| Crystal | Space group | Method | Result |
|---|---|---|---|
| CoFeAlO₄ | P4₁22 | r²SCAN+U | percent change of axes for 1 percent of volume (a) 0.33; percent change of axes for 1 percent of volume (c) 0.35 |
| powellite (CaMoO₄) | - | r2SCAN meta-GGA | percent change of axes for 1 percent of volume (a) 0.30; percent change of axes for 1 percent of volume (c) 0.41 |
| ZnWO₄ | P2/c | r2SCAN meta-GGA | percent change of axes for 1 percent of volume (a) 0.35; percent change of axes for 1 percent of volume (b) 0.45; percent change of axes for 1 percent of volume (c) 0.21 |
| Cs₂SnF₆ | P3̄m1 | r2SCAN meta-GGA | percent change of axes for 1 percent of volume (a) 0.24; percent change of axes for 1 percent of volume (c) 0.51 |
| Ti₂InN MAX phase | - | r2SCAN meta-GGA | percent change of axes for 1 percent of volume (a) 0.36; percent change of axes for 1 percent of volume (c) 0.28 |
| Ba₃GaN₃ | P6₃/m | r2SCAN meta-GGA | percent change of axes for 1 percent of volume (a) 0.45; percent change of axes for 1 percent of volume (c) 0.11 |
| Mn₃Fe₂Ge₃ | P6₃/mcm | r2SCAN meta-GGA | percent change of axes for 1 percent of volume (a) 0.33; percent change of axes for 1 percent of volume (c) 0.34 |
| orthorhombic MoB | - | r2SCAN meta-GGA | percent change of axes for 1 percent of volume (a) 0.35; percent change of axes for 1 percent of volume (b) 0.33; percent change of axes for 1 percent of volume (c) 0.32 |
| LaPt₂B | P6₂22 | r2SCAN meta-GGA | percent change of axes for 1 percent of volume (a) 0.24; percent change of axes for 1 percent of volume (c) 0.52 |
| SrWO₄ | P4/nbm | r2SCAN meta-GGA | percent change of axes for 1 percent of volume (a) 0.46; percent change of axes for 1 percent of volume (c) 0.07 |
| D019 WCo3 | P63/mmc | r2SCAN meta-GGA | percent change of axes for 1 percent of volume (a) 0.32; percent change of axes for 1 percent of volume (c) 0.35 |
| YB₂C₂ | P4/mbm | r2SCAN meta-GGA | percent change of axes for 1 percent of volume (a) 0.19; percent change of axes for 1 percent of volume (c) 0.63 |